MGGAC run on (001)-oriented BaNiSn surface [P213, no. 198], 13.7 Å slab finished: DOS within ~0.2 eV of EF = 0.416 states/eV per atom
TM run on (110)-oriented ScHfIr2 surface [P4/mmm, no. 123], 8.8 Å slab (remark: doubtful) finished: DOS within ~0.2 eV of EF = 0.629 states/eV per atom
TASK run on (010)-oriented Ti3Ir2NiInAl2 surface [Amm2, no. 38], 6.2 Å slab finished: DOS within ~0.2 eV of EF = 0.953 states/eV per atom
r²SCAN run on Cr3C2 [Cmcm] finished: DOS within ~0.2 eV of EF = 0.681 states/eV per atom
GGA-PBEsol run on (101)-oriented Ta4GeSi surface [P4/mcc, no. 124], 5.9 Å slab finished: DOS within ~0.2 eV of EF = 0.909 states/eV per atom
HSE run on (100)-oriented TaCo4Ga3 surface [I4/mmm, no. 139], 6.1 Å slab finished: DOS within ~0.2 eV of EF = 0.341 states/eV per atom, spin polarization ratio near the Fermi energy = 2.05 %, maximum local spin moment = 1.699 Bohr magnetons
HISS run on FeRh2Al3 [P4/mmm], (110) surface, 6.2 Å film finished: DOS within ~0.2 eV of EF = 0.226 states/eV per atom, spin polarization ratio near the Fermi energy = -37.04 %, maximum local spin moment = 2.722 Bohr magnetons
r²SCAN run on MgRh2In [Fm-3m], (110) surface, 4.4 Å film (remark: doubtful) finished: DOS within ~0.2 eV of EF = 0.998 states/eV per atom
LDA run on (100)-oriented VZnGa2 surface [I-4m2, no. 119], 7.3 Å slab (remark: doubtful: the cells may be in different spin or electronic states, so their differences needn't come from the stated change) finished: DOS within ~0.2 eV of EF = 0.805 states/eV per atom
GGA-PBEsol run on (110)-oriented CaSc4Ni5 surface [P4/mmm, no. 123], 4.5 Å slab finished: DOS within ~0.2 eV of EF = 0.799 states/eV per atom
LDA run on (11-20)-oriented LaIrNi2 surface [R3m, no. 160], 4.2 Å slab finished: DOS within ~0.2 eV of EF = 1.436 states/eV per atom
HSE run on (100)-oriented BaCu2Sb2 surface [P4/nmm, no. 129], 4.6 Å slab finished: DOS within ~0.2 eV of EF = 0.312 states/eV per atom
GGA-PBEsol run on (110)-oriented RhAl8 surface [I4/mmm, no. 139], 11.9 Å slab finished: DOS within ~0.2 eV of EF = 0.518 states/eV per atom
GGA-PBEsol run on (001)-oriented Mo3Al2C surface [P4132, no. 213], 6.8 Å slab finished: DOS within ~0.2 eV of EF = 0.687 states/eV per atom
GGA-PBEsol run on (110)-oriented V2Pt3Zn surface [P4/mmm, no. 123], 5.8 Å slab finished: DOS within ~0.2 eV of EF = 0.864 states/eV per atom
HSE run on (101)-oriented Hf2Ti4In2C surface [I4/mmm, no. 139], 14.7 Å slab finished: DOS within ~0.2 eV of EF = 0.638 states/eV per atom
r²SCAN run on WPd4 [R-3m] finished: DOS within ~0.2 eV of EF = 1.087 states/eV per atom
GGA-PBEsol run on (110)-oriented Sc8Hf2Zr surface [P-1, no. 2], 8.6 Å slab finished: DOS within ~0.2 eV of EF = 1.658 states/eV per atom
HSE run on (010)-oriented Nb2Te3 surface [C2/m, no. 12], 7.3 Å slab finished: DOS within ~0.2 eV of EF = 0.292 states/eV per atom
r2SCAN+SOC run on (001)-oriented Sc3SeS2 surface [Immm, no. 71], 11.1 Å slab finished: DOS within ~0.2 eV of EF = 0.556 states/eV per atom
vdW-DF2 run on full-Heusler TiCo2Si finished: DOS within ~0.2 eV of EF = 0.385 states/eV per atom, mean Fermi velocity ⟨vF⟩ = 2.709 10⁵ m/s, spin polarization ratio near the Fermi energy = 42.04 %, maximum local spin moment = 0.971 Bohr magnetons
GGA-PBEsol run on Y2ScIn2 [P4/mbm, no. 127] finished: DOS within ~0.2 eV of EF = 0.966 states/eV per atom, Hill shear modulus = 42.97 GPa, Young's modulus (Voigt–Reuss–Hill average) = 105.7 GPa, second-order elastic constant C11 = 115.9 GPa, second-order elastic constant C12 = 37.02 GPa, second-order elastic constant C13 = 47.81 GPa
vdW-DF-C09 run on SrCaNb2O6 [I-42m, no. 121] finished: DOS within ~0.2 eV of EF = 0.281 states/eV per atom
GGA-PBEsol run on Pt2Sn [I4/mmm] finished: DOS within ~0.2 eV of EF = 0.352 states/eV per atom, mean Fermi velocity ⟨vF⟩ = 10.46 10⁵ m/s